| formula | space group | system | functional | remark | result |
|---|---|---|---|---|---|
| cubic dysprosium oxide | - | Ga at the Dy position, 8a site at (0, 0, 0) | DD-RSH-CAM | 4f levels left out | (2+/0) charge transition level above the VBM 2.06 eV; (2+/0) charge transition level below the CBM 4.85 eV; (0/2−) charge transition level above the VBM 5.55 eV; (0/2−) charge transition level below the CBM 1.36 eV |
| monoclinic hafnium oxide | P2$_{1}$/c | N at the O position next to Y at the Hf position | DFT-r2SCAN | the host may rearrange around N_O–Y_Hf(+1) | (+/2−) charge transition level above the VBM 1.24 eV |
| ZnPtF6 | R-3 | (01-12) surface, ending in half a plane of F over 2 F and ZnPt, from the bulk band edges | DFT-r2SCAN | - | EA 6.4 eV |
| calcium orthostannate (Ca$_{2}$SnO$_{4}$) | Pbam | Al at the Sn position | r²SCAN with HSE06 band edges | - | (0/−) charge transition level above the VBM 1.22 eV; (0/−) charge transition level below the CBM 3.28 eV |
| RbSn$_{2}$(PO$_{4}$)$_{3}$ | R$\bar{3}$ | Al at the Sn position, Wyck. 6c, x/a = 0, y/b = 0, z/c = 0.15 | DFT-HSE06 | further charges may be stable | (0/−) charge transition level above the VBM 1.07 eV; (0/−) charge transition level below the CBM 4.63 eV |
| AgGaTeS(010) surface | Cc | Ag termination above Te, from the bulk band edges | r²SCAN+rVV10 | - | VBM depth below vacuum 5.4 eV |
| SrCa2O3 | P-3m1 | La on Sr's site, in the growth that favours it most | r²SCAN with HSE06 band edges | - | E$_{f}$(q = +1, E$_{F}$ = E$_{VBM}$) -3.84 eV |
| ilmenite-type zinc metastannate | - | F at the O position, Δμ at the growth limit of lowest defect ΔH$_{f}$ | r²SCAN with HSE06 band edges | - | defect formation enthalpy with the Fermi energy at midgap -1.04 eV |
| Zr$_{2}$TiZn$_{3}$(001) surface | P4/mmm | Zn termination above Zr and, on the other side, Zr termination above Zn | DFT-r2SCAN | - | avg. surface energy γ$_{s}$ 2.01 J m-2; average of the principal surface stresses (mean of both faces, tension positive) 2.9 N/m |
| zircon-type gadolinium vanadate(100) surface | - | O termination above GdVO$_{2}$ | DFT-r2SCAN | - | surface energy σ 0.6 J m-2 |
| wurtzite aluminum nitride | - | N-site vacancy, Δμ at the growth limit of lowest defect ΔH$_{f}$ | r²SCAN with HSE06 band edges | - | defect formation enthalpy with the Fermi energy at midgap 1.79 eV |
| Ag2GeTeS2 | Imm2 | V on Ge's site, in the growth that favours it most | r²SCAN+rVV10 with HSE06 band edges | - | E$_{f}$(q = +1, E$_{F}$ = E$_{VBM}$) 1.19 eV; E$_{f}$(q = 0, E$_{F}$ = E$_{VBM}$) 1.17 eV; E$_{f}$(q = -1, E$_{F}$ = E$_{VBM}$) 2.05 eV; E$_{f}$(q = -2, E$_{F}$ = E$_{VBM}$) 3.91 eV |